Simulation summary

O vacancy near the interface of the (001) face of monoclinic HfO$_{2}$ on amorphous SiO$_{2}$, 3.5 Å into the monoclinic HfO2 from interface 2, at a site bonded to 3 Hf
functional: HSE06 hybrid DFT
remark: one site in one model; the defect moves or rebonds away from this site; a nearby site is lower; a lower state of another sort isn't counted; this method missed its lab check
thermodynamic transition level ε(+2/+1) referenced to the valence band maximum of monoclinic HfO$_{2}$: 3.99 eV
depth of the (+2/+1) transition level below the m-HfO$_{2}$ conduction-band edge: 1.69 eV
E(+2/+1) − E$_{V}$, with E$_{V}$ of amorphous SiO$_{2}$: 4.59 eV
E$_{CBM}$(a-SiO$_{2}$) − ε(+2/+1): 2.88 eV